According to r2SCAN on r2SCAN+rVV10 geometries, a surface Ir atom (bonded to 9 Ir, and to Mg of the adsorbate; level with the adsorbate-free surface's top heavy atom; one of 3 alike) beside reacted MgCp2 (split into C5H5Mg (on Ir) and C5H5 (on Ir)) on bare Ir(111) slab (at a coverage of 0.98/nm²) (remark: other products may be lower) has a ground-state partial charge on Ir from Bader analysis of -0.28 e and a final-state partial charge on Ir from Bader analysis, including the charge of the core hole of -0.41 e.